First-principles data

Task: estimate the r2SCAN meta-GGA result for Mg₃RhCu₂ intermetallic in P4/mmm, tetragonal.
Answer: plasma energy ħω_p 6.46 eV, RMS Fermi velocity 8.82 ×10⁵ m/s, figure of merit ρ0λ 10.8 ×10⁻¹⁶ Ω m², lowest plasma frequency ωp 6.21 eV, maximum plasma frequency 6.93 eV and figure of merit ρλ along the optimal transport axis 9.88 ×10⁻¹⁶ Ω m²

Task: estimate the r2SCAN meta-GGA result for Cu4ZnS4 in I-42m.
Answer: plasma energy ħω_p 4.11 eV, RMS Fermi velocity 4.48 ×10⁵ m/s, figure of merit ρ0λ 14.0 ×10⁻¹⁶ Ω m², lowest plasma frequency ωp 4.08 eV, maximum plasma frequency 4.13 eV and figure of merit ρλ along the optimal transport axis 13.8 ×10⁻¹⁶ Ω m²

Q: What does r2SCAN meta-GGA give for KAuIn₃ intermetallic in I4mm, tetragonal?
A: The plasma energy ħω_p is 5.39 eV, the RMS Fermi velocity is 8.33 ×10⁵ m/s, the figure of merit ρ0λ is 14.8 ×10⁻¹⁶ Ω m², the lowest plasma frequency ωp is 4.79 eV, the maximum plasma frequency is 5.67 eV and the figure of merit ρλ along the optimal transport axis is 13.1 ×10⁻¹⁶ Ω m².

Task: estimate the r2SCAN meta-GGA result for Rh₃PtSn₂ intermetallic in Pmc2₁, orthorhombic.
Answer: plasma energy ħω_p 2.77 eV, RMS Fermi velocity 2.89 ×10⁵ m/s, figure of merit ρ0λ 21.1 ×10⁻¹⁶ Ω m², lowest plasma frequency ωp 2.41 eV, maximum plasma frequency 3.30 eV and figure of merit ρλ along the optimal transport axis 15.5 ×10⁻¹⁶ Ω m²

Q: What does r2SCAN meta-GGA give for La5CuIn4 in P4/mmm?
A: The plasma energy ħω_p is 3.19 eV, the RMS Fermi velocity is 3.78 ×10⁵ m/s, the figure of merit ρ0λ is 23.1 ×10⁻¹⁶ Ω m², the lowest plasma frequency ωp is 3.03 eV, the maximum plasma frequency is 3.26 eV and the figure of merit ρλ along the optimal transport axis is 20.9 ×10⁻¹⁶ Ω m².

Q: What does r²SCAN+rVV10 give for CSe₂Ta₂ in R3̄m, rhombohedral?
A: The plasma energy ħω_p is 3.25 eV, the RMS Fermi velocity is 6.46 ×10⁵ m/s, the figure of merit ρ0λ is 31.7 ×10⁻¹⁶ Ω m², the lowest plasma frequency ωp is 1.08 eV, the maximum plasma frequency is 3.91 eV and the figure of merit ρλ along the optimal transport axis is 22.0 ×10⁻¹⁶ Ω m².

Q: What does r2SCAN meta-GGA give for La₄InGe₂ (lanthanum indium germanide) in I4̄2d, tetragonal?
A: The plasma energy ħω_p is 1.60 eV, the RMS Fermi velocity is 1.76 ×10⁵ m/s, the figure of merit ρ0λ is 37.8 ×10⁻¹⁶ Ω m², the lowest plasma frequency ωp is 1.50 eV, the maximum plasma frequency is 1.65 eV and the figure of merit ρλ along the optimal transport axis is 35.7 ×10⁻¹⁶ Ω m².

Task: estimate the r²SCAN+rVV10 result for PdSnSe₄ (palladium tin selenide) in P2/m, monoclinic.
Answer: plasma energy ħω_p 1.11 eV, RMS Fermi velocity 3.27 ×10⁵ m/s, figure of merit ρ0λ 140 ×10⁻¹⁶ Ω m², lowest plasma frequency ωp 0.76 eV, maximum plasma frequency 1.42 eV and figure of merit ρλ along the optimal transport axis 89.7 ×10⁻¹⁶ Ω m²

Q: What does r2SCAN meta-GGA give for YPd₂Ga intermetallic in Pnma, orthorhombic?
A: The plasma energy ħω_p is 3.51 eV, the RMS Fermi velocity is 3.87 ×10⁵ m/s, the figure of merit ρ0λ is 17.0 ×10⁻¹⁶ Ω m², the lowest plasma frequency ωp is 2.88 eV, the maximum plasma frequency is 4.37 eV and the figure of merit ρλ along the optimal transport axis is 11.3 ×10⁻¹⁶ Ω m².

Task: estimate the r2SCAN meta-GGA result for Ba₂Pt₆ZnB (barium platinum zinc boride) in R3̄m, rhombohedral.
Answer: plasma energy ħω_p 3.33 eV, RMS Fermi velocity 4.64 ×10⁵ m/s, figure of merit ρ0λ 23.6 ×10⁻¹⁶ Ω m², lowest plasma frequency ωp 2.08 eV, maximum plasma frequency 3.81 eV and figure of merit ρλ along the optimal transport axis 18.5 ×10⁻¹⁶ Ω m²

Task: estimate the r2SCAN meta-GGA result for La₂Rh₃PdSn₄ intermetallic in P4̄m2, tetragonal.
Answer: plasma energy ħω_p 3.96 eV, RMS Fermi velocity 4.51 ×10⁵ m/s, figure of merit ρ0λ 14.9 ×10⁻¹⁶ Ω m², lowest plasma frequency ωp 2.44 eV, maximum plasma frequency 4.53 eV and figure of merit ρλ along the optimal transport axis 11.3 ×10⁻¹⁶ Ω m²

Task: estimate the r2SCAN meta-GGA result for Y2AuGa3 in Cm.
Answer: plasma energy ħω_p 3.37 eV, RMS Fermi velocity 4.38 ×10⁵ m/s, figure of merit ρ0λ 21.5 ×10⁻¹⁶ Ω m², lowest plasma frequency ωp 3.09 eV, maximum plasma frequency 3.70 eV and figure of merit ρλ along the optimal transport axis 18.2 ×10⁻¹⁶ Ω m²